First-principles data

compound & symmetry & system & functional & remark & result \\
\hline
Hf$_2$BiNaO$_6$ & No. 12 & lutetium substituting for hafnium, sublattice concentration 1/6 & GGA-PBEsol & - & total spin moment per cell 1 Bohr magnetons; largest single-site spin moment (m$_{max}$) 0.234 Bohr magnetons \\
2H-SnS$_2$ & No. 164 & tungsten substituting for tin, sublattice concentration 1/9 & rVV10 & doubtful: the moment doesn't fit the electron count, so bands are partly filled on this k-mesh & total spin moment per cell 1.333 Bohr magnetons; largest single-site spin moment (m$_{max}$) 0.572 Bohr magnetons \\
greenockite (CdS) & - & iridium substituting for cadmium, sublattice concentration 1/18 & r²SCAN+D3(BJ) & - & total spin moment per cell 3 Bohr magnetons; largest single-site spin moment (m$_{max}$) 1.584 Bohr magnetons \\
RhScLi$_2$O$_4$ & No. 10 & cobalt substituting for lithium (site 2 of 2), sublattice concentration 1/8 & PBEsol+SOC & - & total spin moment per cell 2.014 Bohr magnetons; largest single-site spin moment (m$_{max}$) 2.169 Bohr magnetons; largest absolute orbital contribution to an atom's magnetic moment 0.111 Bohr magnetons \\
chalcopyrite AlAgS$_2$ & No. 122 & molybdenum substituting for aluminum, sublattice concentration 1/10 & HLE16 & - & total spin moment per cell 0.999 Bohr magnetons; largest single-site spin moment (m$_{max}$) 0.966 Bohr magnetons \\
AlCuI$_4$ & No. 82 & silicon substituting for aluminum, sublattice concentration 1/5 & WC & - & total spin moment per cell 1 Bohr magnetons; largest single-site spin moment (m$_{max}$) 0.258 Bohr magnetons \\
MoV$_2$TiO$_6$ & No. 146 & tantalum substituting for titanium, sublattice concentration 1/4 & r²SCAN+rVV10 & doubtful & total spin moment per cell 9 Bohr magnetons; largest single-site spin moment (m$_{max}$) 2.171 Bohr magnetons \\
ilmenite-type MgGeO$_3$ & No. 148 & manganese substituting for magnesium, sublattice concentration 1/8 & rSCAN & - & total spin moment per cell 5 Bohr magnetons; largest single-site spin moment (m$_{max}$) 4.505 Bohr magnetons \\
OsCl$_4$ & No. 65 & neutral vacant chlorine site (1-fold site), 30 atoms/cell & r²SCAN+D3(BJ) & - & total spin moment per cell 1 Bohr magnetons; largest single-site spin moment (m$_{max}$) 1.194 Bohr magnetons \\
MnTeMoO$_6$ & - & nitrogen substituting for oxygen (3-fold site) in a sheet, sublattice concentration 1/24 & optPBE-vdW & not the ground state & total spin moment per cell 19 Bohr magnetons; largest single-site spin moment (m$_{max}$) 4.393 Bohr magnetons \\
ZrPbO$_3$ & No. 74 & neutral interstitial oxygen, 30 atoms/cell & optB86b-vdW & - & total spin moment per cell 2 Bohr magnetons; largest single-site spin moment (m$_{max}$) 0.917 Bohr magnetons \\
Ba2NbMoO6 & Fm-3m & Sc substituting for Mo, 1 in 4 & r²SCAN & doubtful: the smearing may have much effect on the result & total spin moment per cell 8.867 Bohr magnetons \\